Computed values

orthorhombic Cu3Mn2Ti7O2 in Imma; r2SCAN; density 6.07 g/cm³; cohesive energy 4.97 eV/atom; states at Fermi level 0.543 per eV per atom
MgTe in P4/nmm; r2SCAN+rVV10; density 4.01 g/cm³; energy above competing phases 96 meV/atom; cohesive energy 3.09 eV/atom; vs lab value: MgTe (phase not stated): cohesive energy = 571 kJ/mol (heats of formation); MgTe (wurtzite, P63mc): density = 3.86 g/cm³ (calculated (X-ray) density)
PtAu2CrO6 in Pn-3; r2SCAN+U; density 11.18 g/cm³; energy above competing phases 100 meV/atom
BaTi5GaN2 in Cmcm; r2SCAN; density 4.63 g/cm³; energy above competing phases 93 meV/atom; cohesive energy 5.25 eV/atom; states at Fermi level 0.51 per eV per atom